DFT results

| Compound | Space group | Functional | Incompressibility [GPa] | measured |
|---|---|---|---|---|
| HfZn2Al3 | Cmmm | r2SCAN meta-GGA | 105 | - |
| V3WMn2 | P4/mmm | r2SCAN meta-GGA | 128 | - |
| Ba2Zn4Ga3Al | P-4m2 | r2SCAN meta-GGA | 53 | - |
| Sr2Ni2As2N | C2/m | r2SCAN meta-GGA | 70 | - |
| V5W3O20 | P1 | r²SCAN+U | 121 | - |
| Y3Zn3Si2 | Cmcm | r2SCAN meta-GGA | 81 | - |
| C12H32Cl2CuN4O8 | P-1 | r²SCAN+rVV10 | 13 | - |
| AgInS2 | R3m | r2SCAN meta-GGA | 70 | AgInS2 (chalcopyrite, I-42d): bulk modulus = 54.1 GPa |
| (NH4)4HgBr6 | P4/mnc | r²SCAN+rVV10 | 18 | - |
| Tl2MnInO6 | P1 | r2SCAN meta-GGA | 138 | - |
| C17H11ClO2 | P21 | r²SCAN+rVV10 | 12 | - |
| CsNdS2 | R-3m | r²SCAN+rVV10 | 44 | - |
| La6RuIr2Au | R3 | r2SCAN meta-GGA | 44 | - |
| MgVO(PO4) | P-1 | r²SCAN+U | 120 | - |
| Sr2MgAu4Zn3 | P-4m2 | r2SCAN meta-GGA | 67 | - |
| MgAlO(PO4) | P21/c | r2SCAN meta-GGA | 90 | - |
| BaCuS3 | P21 | r²SCAN+rVV10 | 47 | - |
| Y3Ni4Sn2Si2 | Immm | r2SCAN meta-GGA | 113 | - |
| Hf2Pd2Ag | P4/mbm | r2SCAN meta-GGA | 146 | - |
| FeF4 | P212121 | r²SCAN+U | 30 | - |
| La3FeIn | Pm-3m | r2SCAN meta-GGA | 50 | - |
| VWMo4 | Cmmm | r2SCAN meta-GGA | 270 | - |
| Mg5In6 | P-1 | r2SCAN meta-GGA | 44 | - |
| La2Pd3Ga2 | Cmcm | r2SCAN meta-GGA | 93 | - |
| Ta2ZnGa2Al3 | P-4m2 | r2SCAN meta-GGA | 141 | - |
| CaLaPdAu | F-43m | r2SCAN meta-GGA | 68 | - |
| stannite Cu2ZnGeS4 | - | r2SCAN meta-GGA | 83 | - |
| Ba2SrCaSb2O | Immm | r²SCAN+rVV10 | 44 | - |
| Ba2Pd3P | Pmm2 | r2SCAN meta-GGA | 63 | - |
| alpha-Sr2Cu(BO3)2 | - | r2SCAN meta-GGA | 86 | - |
| Ti7TaN8 | Fm-3m | r2SCAN meta-GGA | 303 | - |
| TaV2Sn | P4/mmm | r2SCAN meta-GGA | 127 | - |